First-principles data

anti-Ruddlesden-Popper Sr4P2O (I4/mmm) | r²SCAN, of the electrons alone, at long wavelengths | birefringence 0.087 | refractive index 2.516
PO2 (Pnma) | HSE06, of the electrons alone, at long wavelengths | birefringence 0.092 | refractive index 1.661